Calculations on a 2D sheet of ordered Sb2S0.5Se0.5Te2 with HSE06@PBE (remark: doubtful) yield an ionization potential of 5.10 eV.
Calculations on a 2D sheet of PbI2 with DFT-PBEsol yield an ionization potential of 6.32 eV.
With DFT (r2SCAN), we obtain for a 2D sheet of CdBr2 an ionization potential of 7.63 eV.
Calculations on a 2D sheet of ScGeBiTe4 (+0.75% biaxial strain in its plane) with DFT-PBEsol (remark: doubtful) yield an ionization potential of 5.73 eV.
With PBEsol+D3(BJ), we obtain for a 2D sheet of SnS2 an ionization potential of 6.70 eV.
Calculations on a sheet of WSSe with optB88-vdW (remark: doubtful) yield an ionization potential of 6.01 eV.
With DFT (r2SCAN), we obtain for a sheet of MgI2 an ionization potential of 6.78 eV.
With DFT-PBEsol, we obtain for a 2D sheet of InGa2TeSe2 (+2% uniaxial strain in its plane, at right angles to a shortest lattice vector) (remark: doubtful) an ionization potential of 5.15 eV.
With TASK, we obtain for a 2D sheet of ordered W0.5Mo0.5O3 (+0.8% biaxial strain in its plane) (remark: doubtful) an ionization potential of 8.70 eV.
With DFT (r2SCAN), we obtain for a 2D sheet of NpI3 an ionization potential of 5.04 eV.
Calculations on a 2D sheet of ordered W0.5Mo0.5S1.5Te0.5 (+0.8% biaxial strain in its plane) with HSE06@PBE (remark: doubtful) yield an ionization potential of 6.01 eV.
With DFT (r2SCAN), we obtain for a 2D sheet of ScSb3Se4Te2 (+3% uniaxial strain in its plane, at right angles to a shortest lattice vector, other dimensions held) (remark: doubtful) an ionization potential of 5.91 eV.
Calculations on a sheet of PtO2 (on the lattice of SnO2) with DFT (LDA) yield an ionization potential of 7.06 eV.
With DFT (r2SCAN), we obtain for a 2D sheet of ordered PtS0.5Se1.5 (on the lattice of Ge2SSe3) (remark: doubtful) an ionization potential of 6.01 eV.
With hybrid DFT (HSE06), we obtain for a 2D sheet of ordered SnS1.5Se0.5 an ionization potential of 6.88 eV.
Calculations on a 2D sheet of Ge2Bi2Se5 (-0.5% biaxial strain in its plane) with DFT-PBEsol yield an ionization potential of 5.40 eV.